Q: What does r2SCAN+rVV10//rev-vdW-DF2 give for the reaction MoO2I2(g) + 1/2 chd(g) → Mo(s) + 1/3 C6H6(g) + CO2(g) + 2 HI(g) (chd: 1,3-cyclohexadiene) (remark: this method missed its lab check, putting depositions too far uphill)?
A: The electronic energy change of the reaction, ΔE is 1.46 eV, the reaction Gibbs energy at 200 °C with all gaseous species at partial pressures of 1 bar is 0.16 eV, the reaction Gibbs energy at 300 °C with all gaseous species at partial pressures of 1 bar is -0.06 eV and the reaction Gibbs energy at 400 °C with all gaseous species at partial pressures of 1 bar is -0.29 eV.

Task: estimate the PBEsol on r2SCAN+rVV10 geometries result for a freestanding Hf0.5Zr0.5O2 membrane with (001) faces and 6 cation layers, derived from the polar oIII polymorph (Pca2_1) (polar axis c, Hf and Zr in alternate planes, with 1 × (F⁻ added on the positive face and H⁺ added on the negative face) per 26 Å² cell) (remark: not checked against measurements; sensitive to the arrangement of H).
Answer: vacuum level of the positively polarized surface relative to the negatively polarized surface 0.02 eV